{"formula": "Chevrel-phase Mo6TlS8", "xc": "r2SCAN", "⟨q_Bader⟩(Tl) [e]": 0.71, "⟨q_Bader⟩(Mo) [e]": 1.05, "⟨q_Bader⟩(S) [e]": -0.88}
{"formula": "CuNdOSe", "sg": "P4/nmm, tetragonal", "xc": "r2SCAN", "⟨q_Bader⟩(Nd) [e]": 2.10, "⟨q_Bader⟩(Cu) [e]": 0.35, "⟨q_Bader⟩(O) [e]": -1.38, "⟨q_Bader⟩(Se) [e]": -1.06}
{"formula": "Na3Ce3InS8", "sg": "R-3m", "xc": "r²SCAN+rVV10", "⟨q_Bader⟩(Na) [e]": 0.86, "⟨q_Bader⟩(Ce) [e]": 1.94, "⟨q_Bader⟩(In) [e]": 1.43, "⟨q_Bader⟩(S) [e]": -1.23}
{"formula": "cubic cesium cadmium tribromide", "xc": "r²SCAN+rVV10", "⟨q_Bader⟩(Cs) [e]": 0.86, "⟨q_Bader⟩(Cd) [e]": 1.11, "⟨q_Bader⟩(Br) [e]": -0.66}
{"formula": "GeSi2As3", "sg": "C2/m, monoclinic", "xc": "r²SCAN+rVV10", "⟨q_Bader⟩(Ge) [e]": 0.23, "⟨q_Bader⟩(Si) [e]": 0.82, "⟨q_Bader⟩(As) [e]": -0.63}
{"formula": "AuKGeS3", "sg": "P2_1/c, monoclinic", "xc": "r²SCAN+rVV10", "⟨q_Bader⟩(K) [e]": 0.84, "⟨q_Bader⟩(Au) [e]": 0.06, "⟨q_Bader⟩(Ge) [e]": 1.40, "⟨q_Bader⟩(S) [e]": -0.77}
{"formula": "IrBe5", "sg": "F-43m", "xc": "r2SCAN", "⟨q_Bader⟩(Ir) [e]": -4.93, "⟨q_Bader⟩(Be) [e]": 1.53}
{"formula": "Np3AcTl2O12", "sg": "C2/m, monoclinic", "xc": "r²SCAN+U", "⟨q_Bader⟩(Tl) [e]": 0.84, "⟨q_Bader⟩(Ac) [e]": 2.36, "⟨q_Bader⟩(Np) [e]": 2.88, "⟨q_Bader⟩(O) [e]": -1.06}
{"formula": "FeZnBiO5", "sg": "P2_1/c, monoclinic", "xc": "r²SCAN+U", "⟨q_Bader⟩(Bi) [e]": 2.59, "⟨q_Bader⟩(Zn) [e]": 1.39, "⟨q_Bader⟩(Fe) [e]": 1.90, "⟨q_Bader⟩(O) [e]": -1.18}
{"formula": "GaFeCaO4", "sg": "Cmcm, orthorhombic", "xc": "r²SCAN+U", "⟨q_Bader⟩(Ca) [e]": 1.61, "⟨q_Bader⟩(Fe) [e]": 1.81, "⟨q_Bader⟩(Ga) [e]": 1.89, "⟨q_Bader⟩(O) [e]": -1.33}
{"formula": "Sn2AlHf6", "sg": "P-62m, hexagonal", "xc": "r2SCAN", "⟨q_Bader⟩(Hf) [e]": 0.88, "⟨q_Bader⟩(Al) [e]": -1.67, "⟨q_Bader⟩(Sn) [e]": -1.82}
{"formula": "ZnMgLaCa", "sg": "F-43m, cubic", "xc": "r2SCAN", "⟨q_Bader⟩(Ca) [e]": 1.27, "⟨q_Bader⟩(La) [e]": 0.85, "⟨q_Bader⟩(Mg) [e]": -0.59, "⟨q_Bader⟩(Zn) [e]": -1.53}
{"formula": "Ta3Mo5", "sg": "Immm", "xc": "r2SCAN", "⟨q_Bader⟩(Ta) [e]": 0.59, "⟨q_Bader⟩(Mo) [e]": -0.35}
{"formula": "Au2ScLa", "sg": "P4/mmm, tetragonal", "xc": "r2SCAN", "⟨q_Bader⟩(La) [e]": 1.35, "⟨q_Bader⟩(Sc) [e]": 1.67, "⟨q_Bader⟩(Au) [e]": -1.51}
{"formula": "Sn2PdRh3La2", "sg": "P3m1, trigonal", "xc": "r2SCAN", "⟨q_Bader⟩(La) [e]": 1.52, "⟨q_Bader⟩(Rh) [e]": -0.90, "⟨q_Bader⟩(Pd) [e]": -0.76, "⟨q_Bader⟩(Sn) [e]": 0.21}
{"formula": "FeBi25O39", "sg": "R3, rhombohedral", "xc": "r²SCAN+U", "⟨q_Bader⟩(Bi) [e]": 1.87, "⟨q_Bader⟩(Fe) [e]": 1.77, "⟨q_Bader⟩(O) [e]": -1.24}